DFT results

substitutional Ge impurity at a lattice site 4.6 Å beneath the (10-10) surface of Ru / BEEF-vdW on rescaled rev-vdW-DF2 geometries (remark: the same calculation in rev-vdW-DF2 missed its lab check on pure metals) / substitution energy (Ge taken from solid Ge, Ru returned to solid Ru): 0.26 eV